First-principles data

- hexagonal Ba4SrIn6 in P-6m2, hexagonal, neutral In vacancy defect (5-fold site), 33-atom cell: r²SCAN+rVV10 electronic density of states near the Fermi level (within about 0.4 eV) 0.577 states/eV per atom